Simulation summary

orthorhombic NiMoB₂ (Pnma) was studied in GGA-PBEsol, where its density of states within about 0.4 eV of the Fermi energy equals 0.283 states/eV per atom.
Within r²SCAN, tetragonal TiWO₄ (I4₁md) (under biaxial strain of +2.4% in the (001) plane) (remark: doubtful: the average over energy may be far from the value at the Fermi level itself, and can even change the other way) is found to have a density of states within about 0.4 eV of the Fermi energy of 0.475 states/eV per atom.
Within r²SCAN, tetragonal CuPdNi₂Mn₂ (I4mm) is found to have a density of states within about 0.4 eV of the Fermi energy of 0.393 states/eV per atom, a spin polarisation in the vicinity of the Fermi level of -23.45 %, a maximum site-projected spin moment of 3.944 μ_B and a relative energy vs. the I4/mmm ordering with 67% heteroatomic pairs of 6.557 meV atom⁻¹.
Within r²SCAN, trigonal Bi₂Cu₄Ni₅Sb (P3m1) (fixed Ni₅Cu₄Sn₂Sb cell) is found to have a density of states within about 0.4 eV of the Fermi energy of 0.478 states/eV per atom.
Within optPBE-vdW, CoAlSn (Pnma) (on the lattice of CoAlGe) is found to have a density of states within about 0.4 eV of the Fermi energy of 0.497 states/eV per atom.
orthorhombic MoSi₃C₄ (Pmm2) (ordered variant in Pm) was studied in GGA-PBEsol, where its density of states within about 0.4 eV of the Fermi energy equals 0.322 states/eV per atom and its energy relative to the Pmm2 ordering equals 0.001 meV atom⁻¹.
Within MS2, B3 TiN is found to have a density of states within about 0.4 eV of the Fermi energy of 0.390 states/eV per atom.
tetragonal Cu₃P₂ (P4₂/nmc) was studied in GGA-PBEsol, where its density of states within about 0.4 eV of the Fermi energy equals 0.503 states/eV per atom.
orthorhombic RhHfP (Pnma) (+3% (001) biaxial strain, out-of-plane dimension fixed) was studied in r²SCAN (remark: doubtful), where its density of states within about 0.4 eV of the Fermi energy equals 0.210 states/eV per atom.
orthorhombic Pd₅Pt₆Co (Cmmm) (fixed CoPt₆Ni₅ cell) was studied in r²SCAN, where its density of states within about 0.4 eV of the Fermi energy equals 1.101 states/eV per atom, its spin polarisation in the vicinity of the Fermi level equals -11.92 % and its maximum site-projected spin moment equals 2.122 μ_B.
Within r²SCAN, L10-ordered GaMn ([110] axis strained uniaxially by +2%) (remark: not the ground state) is found to have a density of states within about 0.4 eV of the Fermi energy of 0.755 states/eV per atom and a maximum site-projected spin moment of 2.812 μ_B.
Sc4TaNbCo6 (I4/mmm) was studied in GGA-PBEsol, where its density of states within about 0.4 eV of the Fermi energy equals 0.848 states/eV per atom, its spin polarisation in the vicinity of the Fermi level equals 7.31 %, its Hill shear modulus equals 57.38 GPa, its Young's modulus (Voigt–Reuss–Hill average) equals 151.5 GPa, its elastic stiffness constant C11 equals 223.7 GPa and its elastic stiffness constant C12 equals 104.2 GPa.